Simulation summary

B2GP-PLYP-D3(BJ)//ωB97X-D3(BJ) gives gaseous W(OH)2⁻ (quartet, anion of: dihydroxotungsten) (remark: the doublet is spin-contaminated, so the true gap may differ much) an electronic energy of the S = 1/2 state relative to the S = 3/2 state of 0.39 eV.

PBE0-D3(BJ)//ωB97X-D3(BJ) gives gaseous Fe(CO)3(N2)⁺ (quartet, cation of: tricarbonyl(dinitrogen)iron) (remark: a ground state's spin is unsure) an electronic energy of the S = 1/2 state relative to the S = 3/2 state of 0.10 eV.